Computed values

compound  symmetry  method  result
Eu(SCN)2  C2/c  DFT-r2SCAN  Eu 5d electron count per atom (filled states) 0.9; normalized first moment of the occupied Eu 5d projected density of states about the VBM -6.19 eV; Eu 4f electron count per atom (filled states) 6.9; normalized first moment of the occupied Eu 4f projected density of states about the VBM -0.13 eV; C 2p electron count per atom (filled states) 2.1; normalized first moment of the occupied C 2p projected density of states about the VBM -7.01 eV
Mg2Ni3Ir  R-3m  DFT-r2SCAN  Ni 3d electron count per atom (filled states) 8.9; nickel 3d band centre (filled states only, Fermi level at zero) -1.96 eV; Ir 5d electron count per atom (filled states) 8.4; iridium 5d band centre (filled states only, Fermi level at zero) -3.03 eV
Tl2Ra3O5Cl2  I4/mmm  DFT-r2SCAN  Tl 6s electron count per atom (filled states) 0.8; thallium 6s band centre (filled states only, Fermi level at zero) -5.77 eV; Tl 6p electron count per atom (filled states) 0.8; thallium 6p band centre (filled states only, Fermi level at zero) -3.47 eV; O 2p electron count per atom (filled states) 5.1; oxygen 2p band centre (filled states only, Fermi level at zero) -1.92 eV
GdScO2  R-3m  DFT-r2SCAN  Gd 5d electron count per atom (filled states) 1.3; normalized first moment of the occupied Gd 5d projected density of states about the VBM -5.19 eV; Gd 4f electron count per atom (filled states) 7.1; normalized first moment of the occupied Gd 4f projected density of states about the VBM -5.28 eV; Sc 3d electron count per atom (filled states) 1.5; normalized first moment of the occupied Sc 3d projected density of states about the VBM -2.40 eV
Ag3IrBr7  Cm  r2SCAN+rVV10  Ag 4d electron count per atom (filled states) 9.8; silver 4d band centre (filled states only, Fermi level at zero) -2.75 eV; Ir 5d electron count per atom (filled states) 7.5; iridium 5d band centre (filled states only, Fermi level at zero) -2.50 eV; Br 4p electron count per atom (filled states) 5.3; bromine 4p band centre (filled states only, Fermi level at zero) -2.88 eV
Zr6GaSn2  P-62m  DFT-r2SCAN  Zr 4d electron count per atom (filled states) 3.0; zirconium 4d band centre (filled states only, Fermi level at zero) -1.24 eV; Ga 4s electron count per atom (filled states) 1.1; gallium 4s band centre (filled states only, Fermi level at zero) -6.53 eV; Ga 4p electron count per atom (filled states) 2.6; gallium 4p band centre (filled states only, Fermi level at zero) -1.83 eV
Fe2Pd5Au2  C2/m  DFT-r2SCAN  Fe 3d electron count per atom (filled states) 6.4; iron 3d band centre (filled states only, Fermi level at zero) -3.89 eV; Pd 4d electron count per atom (filled states) 9.4; palladium 4d band centre (filled states only, Fermi level at zero) -2.82 eV; Au 5d electron count per atom (filled states) 9.7; gold 5d band centre (filled states only, Fermi level at zero) -4.72 eV
ScIrGe  P4/nmm  DFT-r2SCAN  Sc 3d electron count per atom (filled states) 1.8; scandium 3d band centre (filled states only, Fermi level at zero) -2.21 eV; Ir 5d electron count per atom (filled states) 8.0; iridium 5d band centre (filled states only, Fermi level at zero) -3.35 eV; Ge 4s electron count per atom (filled states) 1.4; germanium 4s band centre (filled states only, Fermi level at zero) -9.39 eV
Ca3IrO6  R-3  DFT-r2SCAN  Ir 5d electron count per atom (filled states) 6.0; normalized first moment of the occupied Ir 5d projected density of states about the VBM -4.90 eV; O 2p electron count per atom (filled states) 5.1; normalized first moment of the occupied O 2p projected density of states about the VBM -2.42 eV
CsYGeI6  P312  r2SCAN+rVV10  I 5p electron count per atom (filled states) 5.3; normalized first moment of the occupied I 5p projected density of states about the VBM -1.48 eV
iridium(III) sulfide  R-3c  DFT-r2SCAN  Ir 5d electron count per atom (filled states) 7.6; normalized first moment of the occupied Ir 5d projected density of states about the VBM -2.94 eV; S 3p electron count per atom (filled states) 4.4; normalized first moment of the occupied S 3p projected density of states about the VBM -4.57 eV
MnNi15Ge4  P4/mmm  DFT-r2SCAN  Mn 3d electron count per atom (filled states) 5.7; manganese 3d band centre (filled states only, Fermi level at zero) -2.64 eV; Ni 3d electron count per atom (filled states) 8.9; nickel 3d band centre (filled states only, Fermi level at zero) -2.09 eV; Ge 4s electron count per atom (filled states) 1.5; germanium 4s band centre (filled states only, Fermi level at zero) -9.82 eV